Q: What does HSE give for Ba3WN4 (space group Pbca)?
A: The theoretical band-gap energy is 2.94 eV.

Task: estimate the r2SCAN+rVV10 result for BaMo3Te3 (space group P63/m).
Answer: theoretical band-gap energy 0.00 eV

Q: What does HSE06+D3 give for Cu2ZnGeTe2S2 (space group Fmm2)?
A: The theoretical band-gap energy is 0.57 eV.

Task: estimate the r2SCAN+rVV10 result for NdGaTe2 (space group P21/m) (remark: 4f levels left out).
Answer: theoretical band-gap energy 1.03 eV